Crystal  Space group  System  Method  Remark  Result
polar orthorhombic (Pca21) ZrO2 with Al on 12.5% of the cation sites and compensating vacancies on 3.12% of the O sites  -  stress-free, one quasi-random Zr28Al4O62 cell  PBEsol  not checked against measurements; the polar phase is strongly distorted  unit-cell edge length a 5.225 Å; cell parameter b 5.019 Å; c-axis lattice parameter 5.049 Å
orthorhombic PtSi  No. 62  isolated 0.18 nm thick (010) slab, 1 atomic layer  PBEsol + non-self-consistent spin-orbit coupling on rescaled r2SCAN geometries  as cut, the layer is separate chains rather than a bonded sheet; partly reconstructed from the ideal cut  density of states at the Fermi level 0.517 states/(eV atom)
tetragonal PbTiO3  P4mm  Sn on Pb's site  HSE06  -  upper limit of the stable charge-state range 2 e; minimum stable charge q$_{min}$ 0.00 e
amorphous mixed oxide of indium, gallium and zinc in the atomic proportions 3:1:2  -  Zn atom (bonded to 4 O; 3.63 Å from the defect) at an O vacancy holding two H (charge +2; as one H on metal and a hydroxyl; the missing O was bonded to 2 In and 1 Ga; nearest metals In at 2.1 Å, In at 2.4 Å, Ga at 2.4 Å, Ga at 3.2 Å and Zn at 3.5 Å)  r2SCAN  such values missed their lab check; a learned potential made the glass  ⁶⁷Zn NMR quadrupolar coupling parameter C_Q 24.5 MHz; quadrupolar asymmetry parameter η$_Q$ 0.38
wurtzite Al0.75Sc0.25N with Mg on 8.33% of the cation sites and Si on 8.33% of the cation sites  -  stress-free, one quasi-random Al28Sc12Si4Mg4N48 cell  HSE06  the same calculation in r2SCAN+rVV10 missed its lab check  thickness-mode electromechanical coupling coefficient kt² 16.4 %
HfZrO4  Pc  Al on Zr's site, polar orthorhombic phase, Hf and Zr in alternate (001) planes, charge +1, spin 1, about C1 symmetry, nucleus: Zr with 7 O at 2.00 to 2.51 Å, 2.51 Å from the atom with the most spin  PBEsol on HSE06 geometries  a lower, rearranged state exists; the isotropic part is numerically unsure by about 3 MHz; the isotropic part lacks core polarization  isotropic component of the ⁹¹Zr hyperfine tensor 3.02 MHz
the reaction CH2C(OH)CHCO* → CH2C(O)CHCO* + H* on Ru(0001)  -  -  RPBE//rev-vdW-DF2  not checked against measurements  energy change of the surface reaction, each species adsorbed on its own -0.53 eV
silicon-doped Hf$_{0.5}$Zr$_{0.5}$O$_2$, antipolar orthorhombic phase (Pbca), dopant concentration 6.25% of cation sites  -  clamped to the polar phase's (111) plane at -1% biaxial strain, in its own lowest orientation, one quasi-random Hf15Zr15Si2O64 cell  PBEsol  not checked against measurements  shortest pseudocubic lattice parameter 4.987 Å; intermediate pseudo-cubic cell parameter 5.030 Å; largest of the three pseudocubic cell lengths 5.198 Å